First-principles data

Crystal	Symmetry	Method	Result
Bi1 Mg1 O5 V1	P21/c	r²SCAN	elastic tensor component C44 47.1 GPa; elastic tensor component C55 61.0 GPa; elastic tensor component C66 33.1 GPa; elastic tensor component C15 -6.0 GPa; elastic tensor component C25 -4.9 GPa; elastic tensor component C35 -12.4 GPa
Ruddlesden–Popper KLaTiO4	-	r²SCAN	magnitude of the La quadrupole coupling constant 76.2 MHz; La NQR frequency ν_NQR (highest line) 16.3 MHz; EFG tensor eigenvalue Vzz for Ti 1.19 ×10²¹ V/m²; EFG asymmetry parameter η at the Ti site 0.00; magnitude of the Ti quadrupole coupling constant 7.11 MHz; Ti NQR frequency ν_NQR (highest line) 1.52 MHz